{"compound": "In2GaAlSe4", "space_group": "C2", "method": "HSE06 hybrid DFT", "mean Se-site bond distance (CN = 2) [Å]": 2.416}